Calculated properties

TlBa2F7 (P21/c) by the Bethe-Salpeter equation (on r²SCAN's bands, from G0W0's gap) => calculated energy of the lowest optically active exciton (with Eg from G0W0) 5.79 eV